{"formula": "monoclinic Zr₂C", "sg": "C2/m", "xc": "HISS", "cell volume per atom [Å^3/atom]": 17.2}
{"formula": "tetragonal RhIr₂Al₃", "sg": "P4/mmm", "case": "at the lattice parameters of RhNi₂Al₃", "xc": "DFT-PBEsol", "electrical resistivity at 300 K [μΩ·cm]": 4.2}
{"formula": "orthorhombic La₂Se₃", "sg": "Fddd", "xc": "r2SCAN+D3(BJ)", "cell volume per atom [Å^3/atom]": 34.6}
{"formula": "tetragonal In₂B₃N₅", "sg": "I4̄m2", "case": "at 2 GPa", "xc": "DFT-r2SCAN", "a [Å]": 2.841, "unit-cell edge length c [Å]": 22.29, "theoretical density [g/cm3]": 6.132, "mean NN distance [Å]": 1.769}
{"formula": "B11 TiAg", "sg": "P4/nmm", "xc": "DFT-HSE06", "remark": "doubtful: the average over energy may be far from the value at the Fermi level itself, and can even change the other way", "density of states N(E) averaged over approximately E_F ± 0.2 eV [states/eV per atom]": 0.277}
{"formula": "A15 Fe", "lab value": "Fe (Im-3m): saturation moment per atom = 2.2 μB (bulk)", "xc": "DFT-HSE06", "total magnetic moment per atom [μB per atom]": 2.97}
{"formula": "monoclinic Cd₃Hg₃Se₂Te₂S₂", "sg": "Cm", "xc": "HSE12", "remark": "doubtful: it includes the strain energy of another functional's geometry", "enthalpy of mixing ΔH_mix from the Cm end members Cd₃Hg₃Se₂Te₄ and Cd₃Hg₃Se₂S₄ [meV atom⁻¹]": 14.37}
{"formula": "tetragonal Ti₂MoNi", "sg": "P4/mmm", "xc": "DFT-PBEsol", "enthalpy of formation [eV/atom]": -0.29}
{"formula": "monoclinic TaGaOCl₄", "sg": "C2", "xc": "r2SCAN+rVV10", "remark": "without LO-TO splitting", "maximum zone-center phonon frequency (no LO-TO splitting) [cm⁻¹]": 577}
{"formula": "orthorhombic TiNb₂Co₆Ga₃", "sg": "Immm", "xc": "DFT-PBEsol", "enthalpy of mixing ΔH_mix from the Fm3̄m end members TiCo₂Ga and NbCo₂Ga [meV atom⁻¹]": 2.847, "Voigt-Reuss-Hill Poisson ratio ν_VRH": 0.313, "speed of sound (longitudinal, polycrystalline) [km s⁻¹]": 6.132, "transverse wave speed c_T in a polycrystalline solid [km s⁻¹]": 3.200, "θ_D from elastic constants [K]": 459.7}
{"formula": "orthorhombic LiFeSeS", "sg": "I2₁2₁2₁", "xc": "SevenNet-l3i5 (machine-learned potential)", "remark": "not the ground state", "bulk modulus [GPa]": 44}
{"formula": "monoclinic WTi₂O₆", "sg": "C2", "xc": "BLYP", "density of states N(E) averaged over approximately E_F ± 0.4 eV [states/eV per atom]": 0.525, "spin polarisation near the Fermi level [%]": 7.81, "largest local magnetic moment (spin contribution) [μB]": 0.519}